Computed values

formula & space group & system & functional & computed band gap E$_g$ [eV] \\
\hline
ScOBr & Pmmn & - & rev-vdW-DF2 & 3.2 \\
AcCoH$_6$ (actinium cobalt hydride) & R$\bar{3}$m & start: HSE06 & GW (G₀W₀@HSE06) & 3.6 \\
Tl$_3$BSe$_3$ & P2$_1$/m & - & DFT-HSE06 & 1.2 \\
Be$_2$B$_2$PN$_5$ & C2 & - & DFT-HSE06 & 4.9 \\
Na2TiO3 & C2/c & - & DFT-HSE06 & 3.9 \\
Ni$_2$MnGe (nickel manganese germanide) & I4/mmm & - & DFT-r2SCAN & 0.0 \\
zirconium triiodide & Pmmn & - & DFT-HSE06 & 0.9 \\
K$_3$MoCl$_5$ (potassium molybdenum chloride) & Cmcm & - & r²SCAN+U+rVV10 & 2.0 \\
iridium hexafluoride & R$\bar{3}$ & - & DFT-r2SCAN & 1.5 \\
V2MoO8 & P1 & - & r²SCAN+rVV10 & 1.6 \\
Pd$_3$BrCl$_5$ & P$\bar{1}$ & - & DFT-HSE06 & 2.2 \\
Cs2HgPdBr6 & I4/mmm & - & HSEsol & 2.3 \\